DFT results

otherwise clean InAs(110) surface, reaction C2H5* → H* + C2H4(g) (β-hydride elimination; the group's β H atom goes to a surface As atom that is three or more bonds from its site) at two bonded surface atoms (In-C2H5 and bare As), lateral cell area of 1.57 nm² | transition-state theory on r2SCAN+rVV10 (remark: not checked against measurements) | log10(k/s⁻¹) from the start of the reaction path at 400 °C 3.7 | log10(k/s⁻¹) from the start of the reaction path at 550 °C 5.3 | log10(k/s⁻¹) from the start of the reaction path at 700 °C 6.5
β-Si$_{3}$N$_{4}$(0001) with OH and NH coverages of 6.0 and 6.0 nm⁻², etch step (*N)Si(OH)3 + H2O(g) + H2O(g) → *NH + H2O(g) + Si(OH)4(g) (H2O breaking the last Si-N back bond, with a second H2O as the proton's relay; once the site has reacted with 2 H2O), 1.50 nm² slab model | transition-state theory on RPBE//r2SCAN+rVV10 (remark: r2SCAN+rVV10 missed its lab check on barriers; a higher saddle may lie on the way; the reference surface relaxed to a lower form; the surface is metastable, as it has a lower form) | log10 of the forward rate constant (s⁻¹) at 25 °C, starting from the adsorbed reactant -26.3 | log10 of the forward rate constant (s⁻¹) at 250 °C, starting from the adsorbed reactant -10.6 | log10 of the forward rate constant (s⁻¹) at 600 °C, starting from the adsorbed reactant -2.3